According to HSE06 hybrid DFT, wolframite-type iron vanadate(001) surface (space group P2/c) (film thickness 9.5 Å) (remark: not the ground state) has a net magnetic moment of 0.83 μB/atom. At the HSE06 hybrid DFT level, SnRuVTi(110) surface (space group F-43m) (film thickness 6.7 Å) shows a net magnetic moment of 0.75 μB/atom. According to r2SCAN meta-GGA, a (10-10)-oriented film of InRh2Ba (ca. 12 Å thick, in the ordered crystal's own setting, outermost Rh sites occupied by Co) has a net magnetic moment of 0.46 μB/atom. At the HSE06 hybrid DFT level, a (110)-oriented film of AlCuCoIr (thickness ~8 Å, Ga replacing the outermost Al atoms) shows a net magnetic moment of 0.48 μB/atom. According to DFT (PBEsol), Ni5Ir(10-10) surface (space group P-62m) (film thickness 3.8 Å) has a net magnetic moment of 0.64 μB/atom. According to HISS, NiCo2Fe3(11-20) surface (space group P3m1) (film thickness 3.7 Å) (remark: not the ground state) has a net magnetic moment of 2.33 μB/atom. At the SOGGA level, CuCo2Ti3(110) surface (space group P4/mmm) (film thickness 8.3 Å) shows a net magnetic moment of 0.05 μB/atom. At the DFT (PBEsol) level, PuSbTe(100) surface (space group P4/nmm) (film thickness 8.5 Å) shows a net magnetic moment of 1.68 μB/atom.